formula  symmetry  case  functional  result
V3FeO4F4  Ama2  -  PBE+U  length of lattice vector a 12.43 Å; unit cell dimension b 6.687 Å; unit-cell edge length c 6.692 Å
Pb$_{5}$Si$_{6}$  C2/c, no. 15  6 GPa  DFT-PBEsol  length of lattice vector a 8.995 Å; unit cell dimension b 8.752 Å; unit-cell edge length c 12.06 Å; mass per unit volume 8.502 g/cm^3; nearest-neighbor distance averaged over all atoms 2.591 Å; avg. 1NN shell distance (Pb site) 3.016 Å
Lu$_{2}$Y$_{2}$La$_{2}$O$_{9}$  P3m1, no. 156  +1.2% [0001] uniaxial strain  DFT (r2SCAN)  length of lattice vector a 3.715 Å; unit-cell edge length c 17.93 Å; mass per unit volume 7.360 g/cm^3; nearest-neighbor distance averaged over all atoms 2.302 Å; shortest La–neighbor distance in the first coordination shell 2.271 Å; largest La–ligand distance in the first coordination shell 2.710 Å
SnGe$_{2}$SiO$_{8}$  Imm2, no. 44  -  DFT (r2SCAN)  length of lattice vector a 6.238 Å; unit cell dimension b 6.356 Å; unit-cell edge length c 5.835 Å; mass per unit volume 6.030 g/cm^3; nearest-neighbor distance averaged over all atoms 1.844 Å; shortest Si–neighbor distance in the first coordination shell 1.783 Å
Sr2FeOsO6  Fm-3m  -  DFT-PBE  length of lattice vector a 7.940 Å; mass per unit volume 6.865 g/cm^3; nearest-neighbor distance averaged over all atoms 2.128 Å; shortest Sr–neighbor distance in the first coordination shell 2.807 Å; largest Sr–ligand distance in the first coordination shell 2.807 Å
Ti$_{2}$Sc$_{2}$O$_{7}$  C2/m, no. 12  +0.75% [100] uniaxial strain  DFT-PBEsol  length of lattice vector a 6.391 Å; unit cell dimension b 8.835 Å; unit-cell edge length c 5.154 Å; mass per unit volume 3.450 g/cm^3; nearest-neighbor distance averaged over all atoms 1.872 Å; shortest Sc–neighbor distance in the first coordination shell 2.046 Å
In3Ag5O4  Cm  -  DFT-PBEsol  length of lattice vector a 6.471 Å; unit cell dimension b 6.673 Å; unit-cell edge length c 10.36 Å; mass per unit volume 7.083 g/cm^3; nearest-neighbor distance averaged over all atoms 2.087 Å; angle between the a and c axes of the conventional cell 96.68 deg
NbInP$_{2}$Br$_{2}$  P2/m, no. 10  -  PBE+D3(BJ)  length of lattice vector a 6.069 Å; unit cell dimension b 3.513 Å; unit-cell edge length c 6.901 Å; mass per unit volume 4.885 g/cm^3; nearest-neighbor distance averaged over all atoms 2.552 Å; angle between the a and c axes of the conventional cell 97.13 deg